Computed values

O-covered Ag(100) at a coverage of 18.1 O atoms/nm², starting from the clean surface, reaction O(g) → O(surface), in-plane supercell area: 1.33 nm2
functional: rev-vdW-DF2//r2SCAN+rVV10
remark: r2SCAN+rVV10 missed its lab check; a rebuilt layer, which a real surface needn't reach; the slab may be too thin
mean reaction energy (from zero up to this coverage): -3.51 eV

initially bare Nb(110), after adsorbing 6.5 N per nm², reaction 1/2 N2(g) → N(surface), 0.92 nm² cell
functional: r2SCAN+rVV10
remark: this method missed its lab check; a rebuilt layer, which a real surface needn't reach
mean reaction energy (from zero up to this coverage): -2.95 eV
mean reaction energy (from 4.3 per nm² up to this coverage): -2.69 eV

N-covered Rh(111) at a coverage of 1.3 N atoms/nm², starting from the clean surface, reaction 1/2 N2(g) → N(surface), in-plane supercell area: 0.75 nm2
functional: r2SCAN+rVV10
remark: this method missed its lab check; its electronic state is in doubt; r2SCAN+rVV10's magnetism here may be an artefact
mean reaction energy (from zero up to this coverage): -0.59 eV

Cl-adsorbed GaN(101̄0) (θ = 12.2 Cl/nm², initially adsorbate-free surface), reaction 1/2 Cl2(g) → Cl(surface), in-plane supercell area: 0.99 nm2
functional: (RPA+rSE)@PBEsol//r2SCAN+rVV10
remark: not checked against measurements; a rebuilt layer, which a real surface needn't reach
mean reaction energy (from zero up to this coverage): -1.37 eV